Computed values

| compound | space group | method | remark | result |
|---|---|---|---|---|
| GaSc2In3N6 | P3m1 | DFT (r2SCAN) | - | volume 11.7 Å³ per atom |
| AgRu₇ | P4/mmm, No. 123 | hybrid DFT (HSE06) | - | formation energy from the elements 0.27 eV per atom |
| CaLiSr | P4/nmm, No. 129 | PET-MAD-S 1.6 (machine-learned potential) | without LO-TO splitting | highest phonon wavenumber at q = 0 (without LO–TO splitting) 247 1/cm |
| Ca2Au2CoNiP4 | C222 | DFT (r2SCAN) | - | formation energy from the elements -0.55 eV per atom |
| Ba₃MgO₄ | Cmmm, No. 65 | rigid-ion Morse (force field) | without LO-TO splitting | highest phonon wavenumber at q = 0 (without LO–TO splitting) 498 1/cm |
| MoP2 | C2/m | MS0 | - | formation energy from the elements -0.41 eV per atom |
| Cd₅PbSTe₅ | R3, No. 146 | DFT (r2SCAN) | - | volume 34.8 Å³ per atom |
| AlGa₅InSb₇ | R3m, No. 160 | DFT (PBEsol) | - | isotropic shear modulus μ (Hill approximation) 28.11 GPa; Young's modulus (Voigt–Reuss–Hill average) 71.00 GPa; elastic constant C11 90.97 GPa; elastic constant C12 31.06 GPa; elastic constant C13 26.57 GPa; elastic constant C33 99.07 GPa |